DFT results

compound  symmetry  system  method  remark  result
amorphous In-Ga-O with In:Ga = 3:1  -  Ga atom (bonded to 6 O; 3.39 Å from the defect) at an O vacancy (charge +2; the missing O was bonded to 4 In; nearest metals In at 2.5 Å, In at 2.6 Å, In at 2.7 Å, In at 2.8 Å and Ga at 2.9 Å)  r2SCAN  not checked against measurements; a learned potential made the glass; without the cell's charged background, about 0.2 eV higher per unit of positive charge; with the core hole its sign may differ  initial-state gallium 1s core-electron binding energy minus its mean value in the film without defects -0.09 eV; Ga 1s binding energy shift in the initial-state approximation, relative to the same atom without the defect 0.06 eV
wurtzite Al<sub>0.67</sub>Sc<sub>0.33</sub>N(0001) capacitor with short-circuited Mo(110) electrodes  -  8 cation planes thick, ordered alloy with zigzag chains of the rarer cation, bcc Mo strained to fit the film, abrupt single-domain model, with Hf in place of all the outermost cations at its top interface, polarized away from the top interface, at the interface that the polarization points away from  r2SCAN+rVV10  not checked against measurements  areal density of contacts between nitrogen in the film and molybdenum in the electrode 15.7 per nm²; min. contact length (film N to electrode Mo) 2.10 Å; mean separation of film N and electrode Mo atoms in contact across the interface 2.22 Å; areal density of contacts between hafnium in the film and molybdenum in the electrode 42.2 per nm²; min. contact length (film Hf to electrode Mo) 2.76 Å; mean separation of film Hf and electrode Mo atoms in contact across the interface 3.33 Å
θ-aluminium oxide  C2/m  point defect Si<sub>Al</sub>, charge 0, spin 1/2, on the Al site with 4 O at a mean 1.77 Å, about C1 symmetry, nucleus: O with 1 Si at 1.70 Å and 2 Al at 1.82 to 1.83 Å, 1.7 Å from the atom with the most spin  r2SCAN on HSE06 geometries  this charge is never the stable one; in a test radical the isotropic part was over 25% off the all-electron value  ¹⁷O hyperfine coupling (A<sub>xx</sub> + A<sub>yy</sub> + A<sub>zz</sub>)/3 -172 MHz; anisotropic part b of the ¹⁷O hyperfine interaction (A∥ = a<sub>iso</sub> + 2b) -14.9 MHz
the reaction H2O* + Cl* → HCl* + OH* on Ir(111) precovered with 7.8 Cl per nm²  -  1.03 nm² cell  harmonic transition-state theory on rev-vdW-DF2  this method missed its lab check on clean surfaces' barriers; the layer rearranges into a higher form than its reference, and a lower one may exist; the barrier may be too high, as the path starts above the reactants' lowest state; the search may have missed a lower arrangement of the layer  lg(k<sub>f</sub>/s⁻¹) at 200 °C, site-normalised, unit coverages 1.7; lg(k<sub>f</sub>/s⁻¹) at 300 °C, site-normalised, unit coverages 3.8; lg(k<sub>f</sub>/s⁻¹) at 400 °C, site-normalised, unit coverages 5.3; lg(k<sub>rev</sub>/s⁻¹) at 300 °C, site-normalised, unit coverages 11.2